Calculated properties

## Al2BeS4 [I-4]
HSE results
computed direct band gap: 3.96 eV
calculated density: 2.37 g/cm3

## 1T-Sc2CCl2
r2SCAN+D4 results
magnetization M: 0.0 Bohr magnetons per atom

## MoZnN2 [P63/mmc]
HSE results
magnetization M: 0.0 Bohr magnetons per atom

## ZnCuSe2 [I-42d]
linear response in PBEsol results
λe-ph: 0.44

## SnAc3C [Pm-3m]
r2SCAN+rVV10 results
magnetization M: 0.0 Bohr magnetons per atom

## Ba2ScSbO6 [Fm-3m]
r²SCAN results
calculated density: 6.42 g/cm3
energy above the convex hull of competing phases: -126 meV per atom
crystal binding energy relative to isolated atoms: 5.72 eV atom⁻¹
experimental value: Ba2ScSbO6 (tetragonal): density = 6.54 g/cm³

## RuNb2H [I4/mcm]
r²SCAN results
V/N: 13 Å^3/atom

## Mg2Ge [Pnma]
r²SCAN results
magnetization M: 0.0 Bohr magnetons per atom

## Al2MgTe2Se2 [R-3m]
r2SCAN+rVV10 results
effective mass of electrons: 0.35 m₀

## V2ScB4C [R-3m]
r²SCAN results
V/N: 9 Å^3/atom

## Cs2SiSbP [P-1]
r2SCAN+rVV10 results
formation energy: -0.5 eV atom⁻¹

## HClO [Cmc21]
r2SCAN+rVV10 results
calculated density: 1.99 g/cm3
energy above the convex hull of competing phases: 188 meV per atom
crystal binding energy relative to isolated atoms: 2.59 eV atom⁻¹

## KLuC2O6 [R-3m]
r²SCAN results
calculated density: 4.05 g/cm3
crystal binding energy relative to isolated atoms: 6.03 eV atom⁻¹

## rhombohedral dibismuth tritelluride [R-3m]
r2SCAN+rVV10 results
frequency of the lowest-lying optical mode: 38 cm⁻¹
highest phonon frequency at Γ with the non-analytical term correction: 146 cm⁻¹

## CaInI3 [Cmcm]
r2SCAN+rVV10 results
magnetization M: 0.0 Bohr magnetons per atom

## VNbS4Br4 [C2]
r2SCAN+rVV10 results
formation energy: -0.9 eV atom⁻¹